DFT results

Sm8Sb3O8 [C2/m] was studied in r²SCAN, with independent particles, where its film k at 365 nm equals 1.06 and its n_film(365 nm) equals 2.93.